Simulation summary

r2SCAN+U run on SrMg7Ni16O32 [I-42m] finished: density ρ = 4.95 g/cm^3, decomposition energy ΔE_d (compound minus competing phases) = 66 meV/atom
r2SCAN meta-GGA run on InAg2Te3 [Cc, no. 9] finished: density ρ = 5.99 g/cm^3, decomposition energy ΔE_d (compound minus competing phases) = 46 meV/atom, cohesive energy of the solid = 2.72 eV atom⁻¹, DOS at E_F = 0.49 per eV per atom
r2SCAN meta-GGA run on AuLiS [Fddd, no. 70] finished: density ρ = 6.85 g/cm^3, decomposition energy ΔE_d (compound minus competing phases) = -6 meV/atom, cohesive energy of the solid = 3.48 eV atom⁻¹
PBE0 run on Zr15SbO32 [P1, no. 1] finished: density ρ = 5.88 g/cm^3, decomposition energy ΔE_d (compound minus competing phases) = 29 meV/atom